Calculated properties

Formula & Symmetry & System & Theory & Remark & Result \\
\hline
reaction RhCp(CO)* → Rh(CO)* + (Cp)* on Al/Rh-terminated RhAl(110) & - & - & harmonic transition-state theory on r2SCAN+rVV10//rev-vdW-DF2 & the same calculation in rev-vdW-DF2 missed its lab check on barriers & log10 of the forward rate constant in s⁻¹ at 200 °C 3.7; log10 of the forward rate constant in s⁻¹ at 300 °C 5.3; log10 of the forward rate constant in s⁻¹ at 400 °C 6.5; log10 of the reverse rate constant in s⁻¹ at 300 °C, per site at unit coverages 10.6 \\
the gas-phase dissociative ionization e⁻ + Mo(CO)2(NO) → Mo(CO)(NO)⁺ + CO + 2 e⁻ & - & - & r2SCAN-D4//ωB97X-D3(BJ) & not checked against measurements & reaction threshold energy from thermochemistry at 0 K 9.24 eV \\
amorphous InGaZnO4 & - & Zn atom (bonded to 4 O; 3.44 Å from the defect) at interstitial H (charge -1; as a hydroxyl; nearest metals Ga at 2.2 Å, Zn at 2.4 Å, Ga at 2.4 Å, In at 2.9 Å and Ga at 3.0 Å) & r2SCAN & such values missed their lab check; a learned potential made the glass; metals trap two of the electrons, and in HSE06 such forms are almost never as stable as charge +1; includes a lasting rearrangement of the glass & ⁶⁷Zn NMR quadrupolar coupling parameter C_Q -18.9 MHz; asymmetry parameter η of the electric field gradient tensor 0.82 \\
titanium monosilicide & Pnma & point defect H$_\text{i}$ & PBEsol & not checked against measurements & E$_f$ − E$_f$,min for H sites, Ti-rich limit bounded by zero native defect formation energy 0.34 eV; E$_f$ − E$_f$,min for H sites, Si-rich limit bounded by zero native defect formation energy 0.00 eV; defect formation energy relative to the lowest-energy H site, with chemical potentials halfway between their extremes 0.00 eV \\
the first transition state in the aqueous cleavage of the Si-O bond of Si(OH)-O at a corner of the prism Si6O9, on the edge between its two triangles, whose other corners bear H (a cluster model of SiO2) by H3PO4 & - & 3 further explicit waters, etchant at 1 mol/L, associative path; at this point: Si-O forms & ωB97M-V/SMD//B3LYP-D4 & - & Wiberg bond index of the Si–O bond to the leaving group 0.69; charge of the central Si in Knizia's intrinsic atomic orbital scheme 1.91 e; partial charge on the leaving oxygen from intrinsic atomic orbital analysis -1.00 e; Si-O Wiberg bond order (forming bond) 0.18 \\
vacuum-separated ZrO$_2$ (110) slab containing 2 cation planes and constructed from the tetragonal structure (space group P42/nmc) & - & both surfaces with 2 × (2 F in place of one O) per 26 Å² cell each, indexed to a 3.6 Å × 3.6 Å × 5.2 Å cell & r2SCAN+rVV10 & not checked against measurements; the film left that phase as it relaxed, and what it became depends on the search & average surface M–F_2c bond length 2.12 angstrom; avg. Bader charge of surface F (CN = 2) -0.75 e; average surface M–O_3c bond length 2.08 angstrom; avg. Bader charge of surface O (CN = 3) -1.29 e \\
free-standing α-PbO$_2$-type (Pbcn) TiO$_2$(110) slab with 3 cation layers & - & 4.5 x 5.5 x 4.9 Å reference cell for hkl, uncovered surfaces & r2SCAN+rVV10 & not checked against measurements & surface energy σ (mean of both faces) 1.35 J m-2; size of the vacuum-level shift from one face to the other 0.00 eV \\
CoSi2 & Fm-3m & free-standing 1.13 nm thick (110) film, 6 atomic layers, with 5 F atoms/nm² adsorbed in an ordered layer on the top face & RPBE on rescaled r2SCAN geometries & not checked against measurements & surface binding energy per adsorbed F atom with respect to ½ F$_2$ (negative if favourable, not ZPE-corrected) -3.49 eV \\
initially bare Mo(110), then modified (added H: 3.6 per nm²) & - & recoil ejection of Mo from the surface, kick along the outward normal to the Mo atom, which has 10 Mo-Mo and 1 Mo-H bonds to the surface and lies 1.07 Å below the highest atom, 0.84 nm² cell at 0 K & r2SCAN molecular dynamics & this method missed its lab check on differences between elements' cohesive energies; it passes close to another atom; from the kinematics of one elastic head-on hit from behind, so not a sputtering threshold & E$_{min}$ for He ions to deliver the threshold recoil 51.1 eV; E$_{min}$ for Ne ions to deliver the threshold recoil 13.7 eV; E$_{min}$ for Ar ions to deliver the threshold recoil 9.47 eV; E$_{min}$ for Kr ions to deliver the threshold recoil 7.89 eV; E$_{min}$ for Xe ions to deliver the threshold recoil 8.05 eV; threshold electron energy for knock-on ejection 271 keV \\
Ir & Fm-3m & B step (close-packed, with a triangular microfacet) on the (111) surface, unreconstructed, one layer high, from the vicinal (221) surface with terraces 7.8 Å wide & PBEsol & - & E$_{step}$(unrelaxed) − E$_{step}$(relaxed) per step period 189 meV; broken-bond count per step-edge repeat length (terrace contribution subtracted, neighbour cut-off 3.25 Å) 2; periodicity L along the step direction 2.71 angstrom; step height 2.21 angstrom \\
the aqueous cleavage of the Si-N bond of Si(OH)3-NH2 (a cluster model of silicon nitride) by F⁻ & - & 2 further explicit waters, etchant at 1 mol/L, associative path & r2SCAN-D4/SMD//B3LYP-D4 & this method missed its lab check & Gibbs free energy of association of the separated reactants into the reactant complex at 25 °C -5.1 kJ mol⁻¹; ΔG‡(TS1) vs. separated reactants (Si–F formation, 25 °C) 30.3 kJ mol⁻¹; G$_{rel}$ of the 1st intermediate (adduct, T = 25 °C, referenced to separated reactants) 13.0 kJ mol⁻¹; Gibbs free energy of the second transition state (H transfer) relative to the separated reactants at 25 °C 19.2 kJ mol⁻¹; ΔG(separated reactants → adduct Int2) at 25 °C 8.7 kJ mol⁻¹; Gibbs free energy of the third intermediate (adduct) relative to the separated reactants at 25 °C -2.4 kJ mol⁻¹ \\
hafnium nitride & Fm$\bar{3}$m & vacancy-mediated aluminum diffusion, N sublattice, paired with V_N, rich limits at the elemental references or the onset of spontaneous vacancy formation, other compounds not considered & optB86b-vdW on r2SCAN geometries & the same calculation in r2SCAN missed its lab check; diffusion in real samples may be far faster & activation energy of diffusion with equilibrium vacancies, Hf-rich 2.52 eV; activation energy of diffusion with equilibrium vacancies, N-rich 4.18 eV \\
gaseous Cu(NH2)(acac)⁺ & - & singlet, cation of: (acetylacetonato)(amido)copper & B2GP-PLYP-D3(BJ)//ωB97X-D3(BJ) & a ground state's spin is unsure & electronic energy of the triplet state with respect to the singlet state 0.28 eV \\
low quartz (silica) & - & point defect N$_\text{O}$, charge +1, spin 1, about C1 symmetry, nucleus: O with 2 Si at 1.59 to 1.64 Å, 2.6 Å from the atom with the most spin & HSE06 & HSE06, which gave the structure, may spread the hole too far & site-projected net spin of p character (PAW sphere) 0.057 electrons \\
Si(100)-(2×1) with two H per dimer, one on each dimer atom & - & methoxo(methyl)bis(methylcyclopentadienyl)hafnium adsorbed, lateral cell area: 1.18 nm² & transition-state theory on HSE06-D3(BJ)//r2SCAN+rVV10 & not checked against measurements & log10 of the molecular desorption rate constant in s⁻¹ at 150 °C 9.8; log10 of the molecular desorption rate constant in s⁻¹ at 250 °C 11.5; log10 of the molecular desorption rate constant in s⁻¹ at 350 °C 12.7 \\
Ruddlesden-Popper Ca3Ti2O7 & - & (001) film at 0% biaxial strain, space group Cmc21, the ideal Ruddlesden-Popper cell's axes a ≤ b & PBEsol & the same calculation in r2SCAN+rVV10 missed its lab check; the cell is polar, so this may be a frozen ferroelectric's response; r2SCAN+rVV10 missed a lab check of how strain shifts anatase's soft mode & soft phonon frequency for polarization along a 122 cm⁻¹; soft-mode frequency along the b axis 122 cm⁻¹; frequency of the soft mode polarized along c 211 cm⁻¹; soft-mode dielectric strength normalised to the sum over all polar phonons (E ∥ a) 0.39; fractional soft-mode contribution to ε$_{ion}$ along b 0.39; ratio of the soft-mode dielectric strength to the ionic permittivity along c 0.30 \\
TiN & Fm-3m & Ag migration by the vacancy mechanism, on N's site, paired with a vacancy of N & r2SCAN & - & Q$_B$(Ag, TS) from Bader charge analysis -0.92 e; Ag magnetic moment at the saddle point 0.0 μB; V$_{rel}$ (saddle point) 21.3 Å^3; shortest Ag–Ti separation in the transition-state geometry 2.35 angstrom; shortest Ag–N separation in the transition-state geometry 2.92 angstrom \\
Al3Li & Pm-3m & Li on Al's site & r2SCAN & - & relaxation volume in a 216-site supercell 1.0 Å^3; shortest defect–Li distance 2.82 angstrom; Bader net charge of the lithium atom forming the defect 0.84 e \\
single gas-phase pair of neutral Ir and Hg atoms & - & lowest electronic state found, classical scattering, repulsive part of the potential, vs. center-of-mass energy & scalar-relativistic ωB97M-V & not checked against measurements & momentum-transfer cross section at 100 eV 5.88 Å²; momentum-transfer cross section at 300 eV 3.89 Å²; momentum-transfer cross section at 1000 eV 2.31 Å²; momentum-transfer cross section at 3000 eV 1.35 Å² \\
gas-phase ion-pair formation e⁻ + MoCp(OMe)2 → MoCp(OMe)⁺ + OCH3⁻ + e⁻ & - & - & B2GP-PLYP-D3(BJ)//ωB97X-D3(BJ) & not checked against measurements & reaction threshold energy from thermochemistry at 0 K 7.67 eV \\
amorphous mixed oxide of indium, gallium and zinc in the atomic proportions 2:1:2 & - & O atom (bonded to 1 Ga and 3 Zn; 2.46 Å from the defect) at interstitial H (charge -1; as a hydroxyl; nearest metals Ga at 2.4 Å, Zn at 2.4 Å, Zn at 2.6 Å, Zn at 2.7 Å and Zn at 2.9 Å) & HSE06 on r2SCAN geometries & such values missed their lab check; a learned potential made the glass; metals trap two of the electrons, and in HSE06 such forms are almost never as stable as charge +1; includes a lasting rearrangement of the glass & ¹⁷O quadrupole coupling C_Q (eQV_zz/h) 2.05 MHz \\
bixbyite indium(III) oxide & - & vacancy on the In sublattice, In position of site symmetry S$_6$, defect charge -3, electron-phonon scattering not included & HSE06 (partly with r2SCAN force constants) + T-matrix and Boltzmann transport & the same calculation in r2SCAN missed its lab check on dopants that give free carriers; the defect's scattering is probably a little low; rough, as it's largely extrapolated to long waves; a lower structure may have been missed; this charge state may not be the stable one & κ$_{ph}$ (T = 300 K, n$_{def}$ = 1 × 10²¹ cm⁻³) 4.34 W/mK \\
the gas-phase reaction SiH3Me → SiH2 + CH4 & - & - & r2SCAN-D4//PBE0-D3(BJ) & the same calculation in ωB97M-V missed its lab check & enthalpy of activation at 298 K (one step) 282.8 kJ mol⁻¹ \\
fcc barium & - & relaxed using the r2SCAN functional & PBEsol + Boltzmann transport with a constant mean free path & the same calculation in r2SCAN missed its lab check; the lattice has imaginary phonons at 295 K in one or more functionals & ordinary Hall coefficient for ω$_{cτ}$ ≪ 1 at 295 K (R$_H$ < 0 for electrons) 14.3 ×10⁻¹⁰ m³/C \\